We ran PBEsol+DMFT on MgMnBi₂S₄Br₂ [#12] (remark: not the ground state) and found that its maximum long-time d-shell magnetic moment in the paramagnetic phase is 4.806 μ_B and its max. d-shell μ_inst is 4.827 μ_B. When a FePtPdNi(112̄0) slab [#160] (6.7 Å thick film) is calculated with HSE, the vacuum work function is 4.38 eV. When La₂Ni₂AsP [#187] is calculated with GGA-PBEsol, the electronic DOS in a window of about ±0.4 eV centered on the Fermi energy is 0.544 states/eV per atom. We ran r²SCAN on Zr substituting for Se in SrSeO3 [Pnma] (1 in 8) and found that its ΔE_sub is -5.40 eV.